Simulation summary

DFT (r2SCAN) gives Zn4MgSSe4 (space group R3m) a calculated smallest direct gap of 2.037 eV.
BEEF-vdW predicts that PtMo2VSe8 (space group P2/m) (remark: doubtful: it includes the strain energy of another functional's geometry) has a heat of formation of -0.4 eV/atom.
LAK predicts that Ga5In3P7Sb (space group Pm) (remark: doubtful: it includes the strain energy of another functional's geometry) has a heat of formation of -0.4 eV/atom.
DFT (r2SCAN) predicts that Ni7Re (space group Fm-3m) has a calculated bandgap of 0.0 eV.
DFT (r2SCAN) predicts that Pt2V (space group I4_1/amd) (on the lattice of MnPt2) has a mean density of states in a window of roughly ±0.4 eV centred on E_F of 0.895 states/eV per atom.
hybrid DFT (HSE06) predicts that Hg2Cd3S3Te2 (space group I-4m2) has a V/N of 29 A^3/atom.
BEEF-vdW gives GaRu3 (space group Fm-3m) (on the lattice of Co3Ga) a mean density of states in a window of roughly ±0.2 eV centred on E_F of 1.115 states/eV per atom and a Fermi velocity averaged over the Fermi surface of 2.150 10⁵ m/s.
DFT (PBEsol) gives Cu2B2SSe3 (space group Pc) (remark: doubtful: it relaxed to a cell whose proportions differ from the given one's by over 8%) a conduction-band effective mass of 0.42 m_e.
DFT (r2SCAN) predicts that Ir6Ru2Cr (space group C2/m) has a d_min(Ru–first shell) of 2.605 Å and a distance from Ru to its farthest first-shell neighbor of 2.731 Å.
revTPSS predicts that Sb2B3N5 (space group I-4m2) has a mean density of states in a window of roughly ±0.2 eV centred on E_F of 0.136 states/eV per atom.
hybrid DFT (HSE06) predicts that ordered Mg0.25Hg0.75S (space group R3m) has a mass density of 6.214 g/cm³, a mean nearest-neighbour distance of 2.523 Å, a lattice parameter a of 4.153 Å, a c of 40.49 Å and a mean radius of the first coordination shell around the magnesium site of 2.451 Å.
N12 predicts that NaHSe (space group Ama2) (remark: doubtful: it includes the strain energy of another functional's geometry) has a heat of formation of -0.5 eV/atom. Experimentally, NaHSe (II, R-3m) has a formation enthalpy of -116.3 kJ/mol.